First-principles data

Crystal; Symmetry; Functional; Result
cesium lanthanum cerium sulfide (Cs4La3CeS8); R-3m; r²SCAN+rVV10; "density-of-states mass of conduction electrons 1.0 m₀; effective conduction band density of states (300 K) 2.5e+19 per cm³; CB1–CB2 separation within the CBM spin channel 0.00 eV; spin splitting between the conduction band edges 0.03 eV; mh* (DOS) 15 m₀; effective density of states at the valence band edge at 300 K 1.5e+21 per cm³"
K2Li2PuS4; C2/m; DFT-r2SCAN; maximum spin moment within an atomic sphere 4.02 Bohr magnetons
Sr8SnBi5; I-4; r²SCAN+rVV10; "relative change in magnetic moment per unit volumetric strain, (dM/M)/(dV/V) 1.39; hydrostatic bulk modulus 31.0 GPa"
strontium palladium indium silicide (Sr2Pd4InSi3); P-4m2; DFT-r2SCAN; "Sr 4d partial density of states at the Fermi level per eV per Sr atom 0.52; Pd 4d partial density of states at the Fermi level per eV per Pd atom 0.27; In 5s partial density of states at the Fermi level per eV per In atom 0.051; In 5p partial density of states at the Fermi level per eV per In atom 0.56; Si 3p partial density of states at the Fermi level per eV per Si atom 0.60"
LaRhIrSnP; P4/nmm; DFT-r2SCAN; "mean atoms-in-molecules (AIM) basin volume for La 21.0 Å^3; mean atoms-in-molecules (AIM) basin volume for Rh 18.1 Å^3; mean atoms-in-molecules (AIM) basin volume for Ir 23.2 Å^3; mean atoms-in-molecules (AIM) basin volume for Sn 19.4 Å^3; mean atoms-in-molecules (AIM) basin volume for P 16.4 Å^3"
lanthanum aluminum germanide (LaAl3Ge); I4mm; DFT-r2SCAN; bulk modulus B0 75 GPa
Hf5Rh4Zn; P4/mmm; DFT-r2SCAN; "wavelength at the reflectance minimum 420 nm; dip reflectance 35 %"
barium gold zinc antimonide (Ba3Au2Zn2Sb4); P-3m1; DFT-HSE06; computed band gap 0.00 eV